{"compound": "a-InGaZnO (In:Ga:Zn = 1:3:2)", "system": "O atom (bonded to 1 In and 2 Ga; 2.91 Å from the defect) at an O vacancy holding one H (charge -1; as H on metal; the missing O was bonded to 1 Ga and 3 Zn; nearest metals Ga at 1.6 Å, Zn at 1.6 Å, Ga at 2.0 Å, Ga at 3.2 Å and Ga at 3.3 Å)", "method": "LAK on r2SCAN geometries", "remark": "such values missed their lab check; a learned potential made the glass; it may ionize in a larger cell; metals trap two of the electrons, and in HSE06 such forms are almost never as stable as charge +1; the sign means little, as η is near 1", "¹⁷O quadrupolar coupling constant C_Q [MHz]": 4.22}
{"compound": "underdense amorphous InGaZnO4 of density 5.24 g/cm³", "system": "O atom (bonded to 3 In and 1 Ga; 3.83 Å from the defect) at an O vacancy (charge 0; the missing O was bonded to 2 Ga and 1 Zn; nearest metals Ga at 1.4 Å, Ga at 1.6 Å, Zn at 2.2 Å, Ga at 3.3 Å and In at 3.3 Å)", "method": "LAK on r2SCAN geometries", "remark": "such values missed their lab check; a learned potential made the glass", "¹⁷O quadrupolar coupling constant C_Q [MHz]": -2.47}
{"compound": "am-In2O3", "system": "O atom (bonded to 3 In; 3.03 Å from the defect) at interstitial H (charge -1; as H on metal; nearest metals In at 1.9 Å, In at 2.0 Å, In at 2.9 Å, In at 3.0 Å and In at 3.2 Å)", "method": "r²SCAN", "remark": "such values missed their lab check; a learned potential made the glass; usually not the lowest form at this charge", "¹⁷O quadrupolar coupling constant C_Q [MHz]": 5.92, "asymmetry parameter η of the electric field gradient tensor": 0.79}
{"compound": "am-Ga2O3", "system": "O atom (bonded to 3 Ga; 2.41 Å from the defect) at interstitial H (charge -1; as H on metal; nearest metals Ga at 1.5 Å, Ga at 2.3 Å, Ga at 3.0 Å, Ga at 3.4 Å and Ga at 3.5 Å)", "method": "LAK on r2SCAN geometries", "remark": "such values missed their lab check; a learned potential made the glass; usually not the lowest form at this charge; includes a lasting rearrangement of the glass", "¹⁷O quadrupolar coupling constant C_Q [MHz]": 6.28}
{"compound": "a-InGaZnO (In:Ga:Zn = 5:1:6)", "system": "O atom (bonded to 2 In and 1 Zn; to 2 In and 2 Zn without the defect; 2.73 Å from the defect) at an O vacancy holding one H (charge -1; as H on metal; the missing O was bonded to 2 In and 2 Zn; nearest metals In at 1.6 Å, In at 1.9 Å, In at 2.5 Å, Zn at 2.5 Å and Zn at 2.8 Å)", "method": "r²SCAN", "remark": "such values missed their lab check; a learned potential made the glass; it may ionize in a larger cell; metals trap two of the electrons, and in HSE06 such forms are almost never as stable as charge +1; includes a lasting rearrangement of the glass", "¹⁷O quadrupolar coupling constant C_Q [MHz]": 2.52, "asymmetry parameter η of the electric field gradient tensor": 0.40}
{"compound": "amorphous In-Zn-O with In:Zn = 1:3", "system": "O atom (bonded to 1 In and 3 Zn at 1.91 to 2.24 Å), quenched structure 3, no defects", "method": "r²SCAN", "remark": "such values missed their lab check; a learned potential made the glass", "¹⁷O quadrupolar coupling constant C_Q [MHz]": 2.12, "asymmetry parameter η of the electric field gradient tensor": 0.63}
{"compound": "a-InGaZnO (In:Ga:Zn = 1:3:6)", "system": "O atom (bonded to 1 In and 3 Zn; 3.52 Å from the defect) at an O vacancy (charge +2; the missing O was bonded to 1 In and 2 Zn; nearest metals In at 2.3 Å, Zn at 2.6 Å, Zn at 2.9 Å, Zn at 2.9 Å and Zn at 3.1 Å)", "method": "HSE06 on r2SCAN geometries", "remark": "such values missed their lab check; a learned potential made the glass; the sign means little, as η is near 1", "¹⁷O quadrupolar coupling constant C_Q [MHz]": -1.94}
{"compound": "a-InGaZnO (In:Ga:Zn = 1:2:1)", "system": "O atom (bonded to 1 In, 1 Ga and 1 Zn; 3.72 Å from the defect) at an O vacancy (charge +2; the missing O was bonded to 1 In and 2 Ga; nearest metals In at 1.8 Å, Ga at 1.9 Å, Ga at 2.2 Å, Ga at 3.5 Å and Zn at 3.7 Å)", "method": "LAK on r2SCAN geometries", "remark": "such values missed their lab check; a learned potential made the glass; includes a lasting rearrangement of the glass", "¹⁷O quadrupolar coupling constant C_Q [MHz]": 4.74}
{"compound": "amorphous In-Zn-O with In:Zn = 5:1", "system": "O atom (bonded to 3 In and 1 Zn at 2.07 to 2.28 Å), quenched structure 2, no defects", "method": "LAK on r2SCAN geometries", "remark": "such values missed their lab check; a learned potential made the glass", "¹⁷O quadrupolar coupling constant C_Q [MHz]": 3.26}
{"compound": "amorphous In-Ga-Zn oxide (In:Ga:Zn = 3:1:1)", "system": "O atom (bonded to 4 Zn; 3.07 Å from the defect) at interstitial H (charge +1; as a hydroxyl; nearest metals Zn at 2.4 Å, Zn at 2.4 Å, In at 2.6 Å, Zn at 2.8 Å and Zn at 2.9 Å)", "method": "r²SCAN", "remark": "such values missed their lab check; a learned potential made the glass", "¹⁷O quadrupolar coupling constant C_Q [MHz]": -0.34, "asymmetry parameter η of the electric field gradient tensor": 0.26}
{"compound": "amorphous In-Ga-Zn oxide (In:Ga:Zn = 10:1:1)", "system": "O atom (bonded to 3 In and 1 Ga; 3.49 Å from the defect) at interstitial H (charge -1; as a hydroxyl; nearest metals In at 2.6 Å, Ga at 2.6 Å, Ga at 2.8 Å, In at 2.8 Å and In at 3.1 Å)", "method": "LAK on r2SCAN geometries", "remark": "such values missed their lab check; a learned potential made the glass; it may ionize in a larger cell; metals trap two of the electrons, and in HSE06 such forms are almost never as stable as charge +1; includes a lasting rearrangement of the glass", "¹⁷O quadrupolar coupling constant C_Q [MHz]": 1.82}
{"compound": "a-InGaZnO (In:Ga:Zn = 2:2:1)", "system": "O atom (neighbours Ga at 1.91 Å (which has 5 O), Ga at 1.91 Å (5 O), In at 2.08 Å (5 O); 2.5 Å from the defect) at interstitial H (charge -1; as H on metal; nearest metals Ga at 1.6 Å, In at 1.9 Å, Ga at 2.7 Å, Zn at 3.1 Å and Ga at 3.2 Å)", "method": "LAK on r2SCAN geometries", "remark": "such values missed their lab check; a learned potential made the glass; usually not the lowest form at this charge", "¹⁷O quadrupolar coupling constant C_Q [MHz]": 3.15, "asymmetry parameter η of the electric field gradient tensor": 0.52}
{"compound": "amorphous In-Ga-O with In:Ga = 1:1", "system": "O atom (bonded to 2 In and 1 Ga; 3.30 Å from the defect) at an O vacancy (charge 0; the missing O was bonded to 1 In and 2 Ga; nearest metals Ga at 1.6 Å, In at 2.2 Å, Ga at 3.1 Å, Ga at 3.7 Å and In at 3.8 Å)", "method": "HSE06 on r2SCAN geometries", "remark": "such values missed their lab check; a learned potential made the glass", "¹⁷O quadrupolar coupling constant C_Q [MHz]": 5.07}
{"compound": "amorphous In-Zn-O with In:Zn = 1:1", "system": "O atom (bonded to 3 In and 1 Zn at 2.09 to 2.34 Å), quenched structure 4, no defects", "method": "r²SCAN", "remark": "such values missed their lab check; a learned potential made the glass", "¹⁷O quadrupolar coupling constant C_Q [MHz]": 3.46, "asymmetry parameter η of the electric field gradient tensor": 0.29}
{"compound": "amorphous In-Zn-O with In:Zn = 1:5", "system": "O atom (bonded to 2 In and 2 Zn; 3.95 Å from the defect) at interstitial H (charge -1; as a hydroxyl; nearest metals In at 2.3 Å, Zn at 2.4 Å, Zn at 2.5 Å, Zn at 2.5 Å and Zn at 2.6 Å)", "method": "HSE06 on r2SCAN geometries", "remark": "such values missed their lab check; a learned potential made the glass; metals trap two of the electrons, and in HSE06 such forms are almost never as stable as charge +1", "¹⁷O quadrupolar coupling constant C_Q [MHz]": -2.50}
{"compound": "amorphous In-Ga-O with In:Ga = 1:5", "system": "O atom (bonded to 2 In and 2 Ga; 3.35 Å from the defect) at interstitial H (charge -1; as a hydroxyl; nearest metals Ga at 2.5 Å, Ga at 2.5 Å, Ga at 2.7 Å, Ga at 3.0 Å and Ga at 3.1 Å)", "method": "HSE06 on r2SCAN geometries", "remark": "such values missed their lab check; a learned potential made the glass; metals trap two of the electrons, and in HSE06 such forms are almost never as stable as charge +1; includes a lasting rearrangement of the glass", "¹⁷O quadrupolar coupling constant C_Q [MHz]": 2.14}